Simulation summary

MoSeTe [R3m]
functional: PBE+D3(BJ)
V/N: 21.6 Å³ per atom